DFT results

wurtzite zinc monoxide, complex formed by a S dopant on an O site and a N dopant on an O site ($\mathrm{S_{O}}$–$\mathrm{N_{O}}$), charge 0, spin 1/2, about Cs symmetry, nucleus: Zn with 3 O at 1.96 to 1.99 Å and 1 N at 1.97 Å, 1.97 Å from the atom with the most spin, mean of 2 alike
functional: r2SCAN on HSE06 geometries
eQV_zz/h (⁶⁷Zn): 6.20 MHz
site spin magnetisation (Voronoi-cell integration): 0.032 electrons